Calculated properties

InBr2 (indium(II) bromide) (Pnna)
functional: HSE06+D3
heat of formation: -0.9 eV per atom

Ag2BeSiTe4 (I-4)
functional: HSEsol
atomic volume: 27 Å³ per atom

monoclinic monocalcium gallate
functional: r2SCAN
heat of formation: -2.5 eV per atom

C2InZr4 (Cmcm)
functional: r2SCAN, at 300 K with vibrations
r2SCAN volume at 300 K including vibrational effects: 17.56 Å³ per atom